Calculated properties

According to r2SCAN+U, YVF7 (P21/c) has an elastic tensor component C46 of -24.8 GPa.

At the r2SCAN+rVV10 level, Np3PaRb4S8 (R-3m, No. 166) shows a Pa magnetic moment of 1.09 μB and a Np magnetic moment of 3.70 μB.